According to r²SCAN, hexagonal Ta7GdO19 [P-6c2] has an occupation n_2p per O atom of 4.9 and a centre of gravity of the occupied O 2p states with respect to the top of the valence band of -2.38 eV.
According to r2SCAN+rVV10, monoclinic CeRb2Cl8 [C2/m] has an EFG tensor eigenvalue V_zz for Rb of -3.51 ×10²¹ V/m², a Rb quadrupolar asymmetry parameter η_Q of 0.59, a magnitude of C_Q(Rb) of 11.3 MHz, a highest zero-field quadrupole resonance frequency of the Rb nuclei of 5.99 MHz, an EFG tensor eigenvalue V_zz for Ce of 7.02 ×10²¹ V/m² and a Ce quadrupolar asymmetry parameter η_Q of 0.52.
At the r2SCAN+rVV10 level, monoclinic AmKSiS4 [P21] shows an electron DOS effective mass of 6.7 m₀, an effective density of states in the conduction band at 300 K of 4.4e+20 cm⁻³, an energy offset of the next same-spin conduction band of 0.00 eV, an energy distance to the bottom of the conduction band of opposite spin of 2.63 eV, a hole effective mass m_h* of 3.9 m₀ and a m_h* (DOS) of 4.5 m₀.
At the r²SCAN level, hexagonal AuV4GeN2 [P-6m2] shows a Fermi-level DOS including spin-orbit effects of 0.47 per eV per atom.
According to r2SCAN+rVV10, rhombohedral GdKTe2 [R-3m] has a Gd-projected spin moment magnitude from a calculation with spin-orbit coupling of 7.00 Bohr magnetons.
At the r2SCAN shifted to the HSE06 gap level, cubic Zn2Ge3O8 [P4332] shows a threshold energy for direct absorption of 10 per micrometer of 5.46 eV, an absorption coefficient at 589 nm from direct transitions of 0.00 per μm and a theoretical maximum power conversion efficiency of a 0.5 μm thick solar cell from direct absorption of 0.0 %.
At the r²SCAN level, Y2ScPt3Si4 [P-4m2] shows an average Bader charge of Y of 1.78 e, an average Bader charge of Sc of 1.54 e, an average Bader charge of Pt of -2.12 e and an average Bader charge of Si of 0.31 e.
According to r2SCAN+rVV10, rhombohedral SnPu3Na3Se8 [R-3m] has a density of states at the Fermi level of 0.43 per eV per atom.
At the r2SCAN+rVV10 level, Ba(OH)2·H2O [Pmc21] shows an average Bader charge of Ba of 1.62 e, an average Bader charge of O of -1.32 e and an average Bader charge of H of 0.59 e.
According to r2SCAN shifted to the HSE06 gap, monoclinic SrCu2Te2O6Cl2 [P21] has a n (λ = 589 nm, E at 29° to c) of 1.98, a refractive index n along [010] at λ = 589 nm of 1.98 and a n(589 nm) at 36° from the a axis of 2.01.
According to r2SCAN+rVV10, C8H10Br2MnN4O2 [C2/c] has a bulk elastic modulus of 17 GPa.
According to r2SCAN+rVV10, Sr3Se2S [Immm] has an elastic constant C11 of 90.1 GPa, an elastic constant C12 of 15.9 GPa, an elastic constant C13 of 41.2 GPa, an elastic constant C22 of 115 GPa, an elastic constant C23 of 15.8 GPa and an elastic constant C33 of 90.1 GPa.
According to r2SCAN+rVV10, orthorhombic SnIn3Br5 [P212121] has a B/G ratio of 2.80, a compressional wave velocity of 2.47 km s⁻¹, a speed of sound (transverse waves) of 1.22 km s⁻¹, an average acoustic velocity of 1.36 km s⁻¹, a Θ_D of 129 K and a minimum phonon thermal conductivity of 0.27 W/m·K.
According to r2SCAN+U, tetragonal MnMg30BaO32 [P4/mmm] has an enthalpy of formation of -2.92 eV/atom.
According to r²SCAN, orthorhombic YSeO3Cl [Pnma] has a r²SCAN energy gap without spin-orbit interaction of 4.98 eV.
At the r²SCAN level, monoclinic PtPd4Mo [P2/m] shows an ε_2^inter(0.5 eV) of 124, an ε_2^inter(0.75 eV) of 95, an ε_2^inter(1 eV) of 68, an ε_2^inter(1.25 eV) of 54, an ε_2^inter(1.5 eV) of 46 and an ε_2^inter(2 eV) of 34.
At the r²SCAN level, cubic InZnAuPd [F-43m] shows a real part of the dielectric function at 633 nm of -4.5 and an optical dielectric constant (imaginary part, 633 nm) of 3.6.
At the r²SCAN level, rhombohedral Pd4GeSe8 [R-3m] shows a reflectivity for light of wavelength 450 nm of 48 %, a reflectivity for light of wavelength 550 nm of 58 %, a reflectivity for light of wavelength 633 nm of 58 % and a reflectivity for light of wavelength 650 nm of 58 %.
According to r²SCAN, Li7NpO6 [R3] has a volume magnetization μ_0M of 0.17 T.
According to r²SCAN, tetragonal ZnAg5Sb [P4/mmm] has a ħω_p (intraband, unscreened) of 6.97 eV, a smallest principal value of unscreened ħω_p of 6.84 eV, a lowest-energy plasmon of 8.51 eV, a quasi-static Q_LSPR (−ε_1/ε_2) at 633 nm of 1.8, an α_s (opaque sample) of 21 % and a T_vis of a 10 nm film of 36 %.
According to r²SCAN, tetragonal Zn2RaAs2 [I4/mmm] has an EFG tensor eigenvalue V_zz for Ra of -6.36 ×10²¹ V/m², a Ra quadrupolar asymmetry parameter η_Q of 0.00, an EFG tensor eigenvalue V_zz for Zn of -0.36 ×10²¹ V/m², a Zn quadrupolar asymmetry parameter η_Q of 0.00, a magnitude of C_Q(Zn) of 1.06 MHz and a highest zero-field quadrupole resonance frequency of the Zn nuclei of 0.319 MHz.
At the r²SCAN level, CoPd3 [Pm-3m] shows an ε_2^inter(0.5 eV) of 35, an ε_2^inter(0.75 eV) of 26, an ε_2^inter(1 eV) of 41, an ε_2^inter(1.25 eV) of 41, an ε_2^inter(1.5 eV) of 34 and an ε_2^inter(2 eV) of 21.
According to r²SCAN, orthorhombic AlGaPtSc [Amm2] has a NN Pt–Al separation of 2.50 angstrom, a NN Pt–Ga separation of 2.58 angstrom and a NN Sc–Pt separation of 2.73 angstrom.
According to r2SCAN+rVV10, trigonal EuGe3I8 [P3m1] has an occupation n_5d per Eu atom of 1.4, an occupation n_4f per Eu atom of 7.0, a centre of gravity of the occupied Eu 4f states with respect to the top of the valence band of -0.18 eV, an occupation n_4s per Ge atom of 2.0, a centre of gravity of the occupied Ge 4s states with respect to the top of the valence band of -8.29 eV and an occupation n_4p per Ge atom of 1.9.
At the r²SCAN level, tetragonal CoEuGe3 [I4mm] shows a bulk resistivity times mean free path along the axis where the product is largest of 24.2 ×10⁻¹⁶ Ω m².
According to r2SCAN+U, Cs2TlNiOF5 [I4mm] has an avg. spin mag. moment per Ni (own + induced) of 2 Bohr magnetons.
At the r2SCAN+rVV10 level, trigonal PtLaSb [P3m1] shows a Fermi-level DOS projected onto La 5d orbitals (per eV per La atom) of 0.66, a Fermi-level DOS projected onto La 4f orbitals (per eV per La atom) of 0.049, a Fermi-level DOS projected onto Pt 5d orbitals (per eV per Pt atom) of 0.084, a Fermi-level DOS projected onto Sb 5s orbitals (per eV per Sb atom) of 0.008 and a Fermi-level DOS projected onto Sb 5p orbitals (per eV per Sb atom) of 0.16.
According to r2SCAN+rVV10, rhombohedral KFrAt2 [R-3m] has a NN K–At separation of 3.63 angstrom and a NN Fr–At separation of 3.96 angstrom.
According to r2SCAN shifted to the HSE06 gap, trigonal Ca2H2(CN2) [P-3m1] has an index of refraction at 589 nm for light polarized perpendicular to the c-axis of 1.74 and a refractive index along the c axis at 589 nm of 2.13.
According to r2SCAN+rVV10, paraelectric SbSI [Pnma] has an occupation n_5s per Sb atom of 1.9, a centre of gravity of the occupied Sb 5s states with respect to the top of the valence band of -7.91 eV, an occupation n_5p per Sb atom of 2.4, an occupation n_3p per S atom of 4.5, a centre of gravity of the occupied S 3p states with respect to the top of the valence band of -2.56 eV and an occupation n_5p per I atom of 5.3.
At the HSE level, tetragonal ZnAs2O4 [P42/mbc] shows a calculated E_g of 4.19 eV.
At the r²SCAN level, PdAu2Al2 [Cmc21] shows a real part of the dielectric function at 633 nm of -4.4 and an optical dielectric constant (imaginary part, 633 nm) of 17.